Computed values

With GGA-PBEsol, we obtain for Zn4CaS5 (I-4m2, #119) a hole effective mass mh* harmonically averaged over directions of 0.816 m0.
With TASK, we obtain for TlMgGaI2Br4 (C2) (remark: doubtful) a hole effective mass mh* harmonically averaged over directions of 1.061 m0.
With r2SCAN+D3(BJ)-ATM, we obtain for AlScPAs (R3m, #160) a hole effective mass mh* harmonically averaged over directions of 0.413 m0.
With GGA-PBEsol, we obtain for SnZn6O8 (Fm-3m, #225) a hole effective mass mh* harmonically averaged over directions of 0.813 m0, a Hill-averaged shear modulus GH of 59.48 GPa, a VRH-averaged elastic modulus E of 157.9 GPa, a C11 of 208.6 GPa and a C12 of 124.4 GPa.
With MS2, we obtain for Al2NP (Pmn21) (remark: doubtful) a hole effective mass mh* harmonically averaged over directions of 0.418 m0.
Calculations on Ga2MgSe4 (P-42m, #111) with LDA yield a hole effective mass mh* harmonically averaged over directions of 0.774 m0, a Hill-averaged shear modulus GH of 20.76 GPa, a VRH-averaged elastic modulus E of 53.94 GPa, a C11 of 68.65 GPa and a C12 of 50.08 GPa.
Calculations on CdAgKS2 (P2/c, #13) with mTASK yield a hole effective mass mh* harmonically averaged over directions of 1.242 m0.
Calculations on ordered CoPSe0.75S0.25 (R3, #146) with HLE16 yield a hole effective mass mh* harmonically averaged over directions of 0.400 m0.